DFT results

r²SCAN+rVV10 gives Cr1 F6 Rb2 in No. 164 a calculated band gap of 0.74 eV.

When CaCN2 (R-3m) is measured, the density is 2.29 g/cm³ (hexagonal, 298 K). r²SCAN+rVV10 predicts that calcium cyanamide (CaCN$_2$) in No. 166 has a density ρ of 2.32 g/cm³ and a cohesive energy E$_c$ of 5.94 eV atom⁻¹.

r2SCAN predicts that Fe4 Pd1 Rh3 in No. 229 has a density ρ of 9.76 g/cm³, an energy above the convex hull of competing phases of 43 meV per atom, a cohesive energy E$_c$ of 5.06 eV atom⁻¹ and a density of states at the Fermi level of 0.83 per eV per atom.

r2SCAN gives Ca1 Fe4 O12 Sr3 in No. 123 a largest atomic magnetic moment of 3.10 μ_B, a magnetisation μ$_{0M}$ of 0.81 T, an unsigned degree of spin polarisation at E$_F$ of 3 % and an energy by which FM order is favored over the best competing order of 6 meV per magnetic atom.

r²SCAN+U predicts that Fe1 K1 La2 O4 in No. 187 has a largest atomic magnetic moment of 2.73 μ_B, a magnetisation μ$_{0M}$ of 0.00 T and an energy by which FM order is favored over the best competing order of -12 meV per magnetic atom.

PBE gives F4 Hg1 Yb1 in No. 141 a net spin moment of 0.08 Bohr magnetons per atom.

In the lab, KI (Fm-3m) shows a density of 3.07 g/cm³ and a cohesive energy of 527 kJ/mol (heats of formation). PBE predicts that potassium iodide (KI) in No. 63 has a density ρ of 3.11 g/cm³, an energy above the convex hull of competing phases of 49 meV per atom and a cohesive energy E$_c$ of 2.54 eV atom⁻¹.

r²SCAN+U predicts that BeAlVO4 in Cmcm has an atomic volume of 9.2 Å^3/atom.

rev-vdW-DF2 gives Br3 Cs1 Ga1 in No. 166 an atomic volume of 38.4 Å^3/atom.

HSE06 predicts that B1 Be2 F2 Li1 O3 in No. 4 has a calculated minimum direct band gap of 8.48 eV.

r²SCAN+U gives F6 Fe1 Mo1 in No. 87 a net spin moment of 0.25 Bohr magnetons per atom.

r2SCAN predicts that Ag3 C6 K2 N6 Na1 in No. 162 has a ΔH$_f$ of -0.04 eV atom⁻¹.